Simulation summary

Compound & Symmetry & Case & Method & Calculated band gap Eg [eV] \\
\hline
In2AlSb3 & Cm & - & HSE06@PBE & 0.88 \\
Mg2HfZrN4 & P2/m & -1% (001) biaxial strain & hybrid DFT (HSE06) & 2.04 \\
Ge6SnSi3C6 & Pm & +2% (001) biaxial strain & DFT-LDA & 0.24 \\
Ce2Cu2O2TeS & Imma & - & r2SCAN+SOC & 0.00 \\